- pristine Si(100) in the p(2×2) asymmetric-dimer structure, one impact of a neutral 25 eV Kr atom, 0° off-normal, 0 K slab, initial line of flight 1.79 Å from Si in the top layer and 0.84 Å from Si at z = 1.4 Å, depth z positive into the slab from the outermost host atom: r2SCAN molecular dynamics (remark: one trajectory, not a mean) ΔE_pot at 461.9 fs 8.17 eV
- rearranged form of bare monoclinic HfO2(001), then modified (O replaced by S: 11.4 per nm²), recoil ejection of HfS from the surface, kick along the outward normal to the group HfS as a whole with ligands that it shared with its neighbours, which has 2 Hf-O, 4 Hf-S and 2 S-Hf bonds to the surface and whose Hf lies 1.36 Å below the highest atom, 1.06 nm² cell at 0 K, one trajectory after a recoil of 19.54 eV: r2SCAN molecular dynamics ΔE_pot at 301.03 fs 12.99 eV, ΔE_pot at 349.03 fs 13.45 eV